| Compound | Symmetry | System | Functional | Cubic forces at classical thermal displacements percent of harmonic | Four phonon percent of heat carrying phonons scattering | Tunnelling percent of conductivity |
|---|---|---|---|---|---|---|
| ScWN$_3$ | No. 11 | at 600 K | r2SCAN meta-GGA | 18 | 9 | 7 |
| Y$_2$MgSe$_4$ | No. 227 | at 300 K | r²SCAN+rVV10 | 20 | 10 | 4 |
| InIrO4 | P2/c | at 300 K | r2SCAN meta-GGA | 15 | 4 | 2 |
| Cd$_3$ZnTe$_4$ | No. 121 | at 300 K | r²SCAN+rVV10 | 23 | 27 | 3 |